{"compound": "calcium lutetium oxide Ca3Lu4O9", "space_group": "R3, #146", "system": "conduction-band electrons", "method": "HSE06 + SOC", "Seebeck coefficient at 600 K and a carrier concentration of 1e+18 cm⁻³ [μV K⁻¹]": -472, "Seebeck coefficient at 600 K and a carrier concentration of 1e+19 cm⁻³ [μV K⁻¹]": -278, "Seebeck coefficient at 600 K and a carrier concentration of 1e+20 cm⁻³ [μV K⁻¹]": -110}